Crystal, Space group, System, Functional, N–Nb bond length at the defect [Å], Total spin magnetic moment [μB]
monoclinic ZrO2, P21/c, "N on O's site next to Nb on Zr's site, charge 0, at a 4-fold site of O, C1 symmetry", r2SCAN, 1.947, 0